DFT results

formula  space group  theory  remark  ΔHf [eV/atom]
orthorhombic Zr3VO  #63  DFT-r2SCAN  -  -1.2
orthorhombic BaCaCdPAs  #36  vdW-DF  doubtful: it includes the strain energy of another functional's geometry  -1.1
trigonal Rh5Co  #164  PET-OMat-S (machine-learned potential)  -  0.0
monoclinic ordered Sn2.5Si0.5C  #6  DFT-HSE06  doubtful: it includes the strain energy of another functional's geometry  0.7